Computed values

At the anisotropic Eliashberg theory in r²SCAN level, DyAgIn₂ [I4/mmm] shows a superconducting temperature by anisotropic Eliashberg theory in r2SCAN of 0.0 K. At the anisotropic Eliashberg theory in r²SCAN level, Sc₂Mg₂Ag [I4/mmm] shows a superconducting temperature by anisotropic Eliashberg theory in r2SCAN of 0.1 K. At the anisotropic Eliashberg theory in r²SCAN level, TiNbC2 [R-3m] shows a superconducting temperature by anisotropic Eliashberg theory in r2SCAN of 5.4 K. According to anisotropic Eliashberg theory in r²SCAN, Ti₄AlCO₂ [P6₃/mmc] has a superconducting temperature by anisotropic Eliashberg theory in r2SCAN of 3.9 K. At the anisotropic Eliashberg theory in r²SCAN level, Ti₈C₂N₃ [C2/m] shows a superconducting temperature by anisotropic Eliashberg theory in r2SCAN of 0.3 K. At the anisotropic Eliashberg theory in r²SCAN level, CaIrSn [Pnma] shows a superconducting temperature by anisotropic Eliashberg theory in r2SCAN of 0.2 K. At the anisotropic Eliashberg theory in r²SCAN level, Sm₂Pt₃Ga₅ [Ibam] shows a superconducting temperature by anisotropic Eliashberg theory in r2SCAN of 1.9 K. At the anisotropic Eliashberg theory in r²SCAN level, ThPtGa [P-62m] shows a superconducting temperature by anisotropic Eliashberg theory in r2SCAN of 0.0 K. At the anisotropic Eliashberg theory in r²SCAN level, Pb₂Pr₄I₃ [P3̄m1] shows a superconducting temperature by anisotropic Eliashberg theory in r2SCAN of 0.0 K. According to anisotropic Eliashberg theory in r²SCAN, Ti₃C₂N [Immm] has a superconducting temperature by anisotropic Eliashberg theory in r2SCAN of 0.6 K. According to anisotropic Eliashberg theory in r²SCAN, NbVB4 [P6/mmm] has a superconducting temperature by anisotropic Eliashberg theory in r2SCAN of 3.4 K. At the anisotropic Eliashberg theory in r²SCAN level, WMo₅ [Cmmm] shows a superconducting temperature by anisotropic Eliashberg theory in r2SCAN of 0.5 K. According to anisotropic Eliashberg theory in r²SCAN, Pt₂CuAl [P4/mmm] has a superconducting temperature by anisotropic Eliashberg theory in r2SCAN of 0.0 K. At the anisotropic Eliashberg theory in r²SCAN level, Sr2CaSn5 [Cmcm] shows a superconducting temperature by anisotropic Eliashberg theory in r2SCAN of 0.6 K. According to anisotropic Eliashberg theory in r²SCAN, Ta₆Mo₅Pt [Immm] has a superconducting temperature by anisotropic Eliashberg theory in r2SCAN of 0.0 K. According to anisotropic Eliashberg theory in r²SCAN, BaIrGe₃ [I4mm] has a superconducting temperature by anisotropic Eliashberg theory in r2SCAN of 0.2 K. At the anisotropic Eliashberg theory in r²SCAN level, Zr₈C₄O₃ [R3̄m] shows a superconducting temperature by anisotropic Eliashberg theory in r2SCAN of 0.5 K. At the anisotropic Eliashberg theory in r²SCAN level, DyIr₂Si₂ [P4/nmm] shows a superconducting temperature by anisotropic Eliashberg theory in r2SCAN of 2.1 K. According to anisotropic Eliashberg theory in r²SCAN, Zr₂V₂C₃ [C2/m] has a superconducting temperature by anisotropic Eliashberg theory in r2SCAN of 0.7 K. According to anisotropic Eliashberg theory in r²SCAN, α-Ti₃AlC₂ has a superconducting temperature by anisotropic Eliashberg theory in r2SCAN of 0.0 K. At the anisotropic Eliashberg theory in r²SCAN level, ScCuGa₅ [P4/mmm] shows a superconducting temperature by anisotropic Eliashberg theory in r2SCAN of 2.4 K. At the anisotropic Eliashberg theory in r²SCAN level, Pd3PtIn4 [Im-3m] shows a superconducting temperature by anisotropic Eliashberg theory in r2SCAN of 2.1 K. At the anisotropic Eliashberg theory in r²SCAN level, Tm₂Ni₂In [P4/mbm] shows a superconducting temperature by anisotropic Eliashberg theory in r2SCAN of 0.0 K. According to anisotropic Eliashberg theory in r²SCAN, Y6CN2 [C2/m] has a superconducting temperature by anisotropic Eliashberg theory in r2SCAN of 0.0 K. At the anisotropic Eliashberg theory in r²SCAN level, ZrTaC₂ [P4/mmm] shows a superconducting temperature by anisotropic Eliashberg theory in r2SCAN of 7.1 K. According to anisotropic Eliashberg theory in r²SCAN, TiAlGe [I4₁/amd] has a superconducting temperature by anisotropic Eliashberg theory in r2SCAN of 0.0 K. At the anisotropic Eliashberg theory in r²SCAN level, Sc2Ru12P7 [P-6] shows a superconducting temperature by anisotropic Eliashberg theory in r2SCAN of 0.9 K. According to anisotropic Eliashberg theory in r²SCAN, Hf₃Al₄C₆ [R3̄m] has a superconducting temperature by anisotropic Eliashberg theory in r2SCAN of 0.0 K. At the anisotropic Eliashberg theory in r²SCAN level, ordered Hf₁.₅Zr₀.₅N [Pm] shows a superconducting temperature by anisotropic Eliashberg theory in r2SCAN of 1.0 K. At the anisotropic Eliashberg theory in r²SCAN level, Tm2Zn17 [R-3m] shows a superconducting temperature by anisotropic Eliashberg theory in r2SCAN of 0.0 K. According to anisotropic Eliashberg theory in r²SCAN, HfTcB₂ [Pnma] has a superconducting temperature by anisotropic Eliashberg theory in r2SCAN of 1.1 K. At the anisotropic Eliashberg theory in r²SCAN level, PdAu₇ [Fm3̄m] shows a superconducting temperature by anisotropic Eliashberg theory in r2SCAN of 0.0 K.